| Crystal | Case | Method | Result |
|---|---|---|---|
| the reaction CH3* → CH2* + H* on Rh(100) | - | rev-vdW-DF2 | C-H distance in the transition state (breaking bond) 1.66 Å; magnitude of the transition state's imaginary frequency (rigid slab) 753 cm-1; net Bader charge on the adsorbate in the transition state -0.17 e; zero-point correction to the forward barrier -0.10 eV |
| step (CH3)3CNH2* + O* → CH3C(CH2)(CH3)NH2* + OH* on Ru(0001) with a preadsorbed O coverage of 9.8 nm⁻² | surface cell area 1.02 nm² | rev-vdW-DF2 | C-H distance in the transition state (breaking bond) 1.36 Å; H-O distance in the transition state (forming bond) 1.27 Å; magnitude of the transition state's imaginary frequency (rigid slab) 1462 cm-1; net Bader charge on the adsorbate in the transition state -0.48 e; zero-point correction to the forward barrier -0.17 eV |